First-principles data

Q: What does ωB97M-V//r2SCAN+rVV10 give for the reaction Si* + GeCl4(g) → [1 Ge in Si's place]* + SiCl4(g) at a top Si atom (originally bonded to 4 O) on amorphous SiO2 (1.4 free OH per nm²) (1.45 nm² supercell) (remark: not checked against measurements; one patch of a glass that a learned potential made; the site is in a strained three-membered ring; the surface is metastable, as it has a lower form)?
A: The reaction energy of the conversion is 1.70 eV.